Simulation summary

Within ωB97M-V//ωB97X-D3(BJ), the O⁻ + Cl channel of DEA to gaseous ClO (remark: not checked against measurements) is found to have a 0 K thermochemical threshold energy of 1.31 eV.

the gas-phase dissociative ionization e⁻ + Ta(allyl)Cl4 → TaCl4 + allyl⁺ + 2 e⁻ was studied in PBE0-D3(BJ)//ωB97X-D3(BJ) (remark: not checked against measurements), where its 0 K thermochemical threshold energy equals 10.03 eV.

Within PBE0-D3(BJ)//ωB97X-D3(BJ), the gas-phase dissociative ionization e⁻ + TeOBr2 → TeOBr⁺ + Br + 2 e⁻ (remark: not checked against measurements) is found to have a 0 K thermochemical threshold energy of 11.17 eV.

the gas-phase ion-pair formation e⁻ + Si(SH)4 → Si(SH)3⁺ + SH⁻ + e⁻ was studied in ωB97M-V//ωB97X-D3(BJ) (remark: not checked against measurements), where its 0 K thermochemical threshold energy equals 8.07 eV.

the gas-phase ion-pair formation e⁻ + GeHEt → GeEt⁺ + H⁻ + e⁻ was studied in B2GP-PLYP-D3(BJ)//ωB97X-D3(BJ) (remark: not checked against measurements), where its 0 K thermochemical threshold energy equals 9.14 eV.

the ionizing electron–As(SiH3)2 collision producing As(SiH3) + SiH3⁺ + 2e in the gas phase was studied in PBE0-D3(BJ)//ωB97X-D3(BJ) (remark: not checked against measurements), where its 0 K thermochemical threshold energy equals 10.89 eV.

the gas-phase dissociative ionization e⁻ + BBr3 → BBr2⁺ + Br + 2 e⁻ was studied in CCSD(T)//ωB97X-D3(BJ) (remark: not checked against measurements), where its 0 K thermochemical threshold energy equals 11.31 eV.

Within PBE0-D3(BJ)//ωB97X-D3(BJ), the gas-phase dissociative ionization e⁻ + Sn(iPr)(NMe2)2 → Sn(NMe2)2 + iPr⁺ + 2 e⁻ (remark: not checked against measurements) is found to have a 0 K thermochemical threshold energy of 8.01 eV.

Within r2SCAN-D4//ωB97X-D3(BJ), F⁺ fragment ion production via e⁻ + MoH2F3 → MoH2F2 + F⁺ + 2e⁻ in the gas phase (remark: not checked against measurements; a ground state's spin is unsure) is found to have a 0 K thermochemical threshold energy of 22.02 eV.

Br⁺ fragment ion production via e⁻ + AsH2Br → AsH2 + Br⁺ + 2e⁻ in the gas phase was studied in PBE0-D3(BJ)//ωB97X-D3(BJ) (remark: not checked against measurements), where its 0 K thermochemical threshold energy equals 14.39 eV.

Within r2SCAN-D4//ωB97X-D3(BJ), the gas-phase EI fragmentation CClBr3 + e⁻ → [CBr3]⁺ + Cl + 2e⁻ is found to have a 0 K thermochemical threshold energy of 10.51 eV.

Within ωB97M-V//ωB97X-D3(BJ), the gas-phase dissociative ionization e⁻ + ZnCl2(py) → ZnCl(py) + Cl⁺ + 2 e⁻ (py: pyridine) (remark: not checked against measurements) is found to have a 0 K thermochemical threshold energy of 17.77 eV.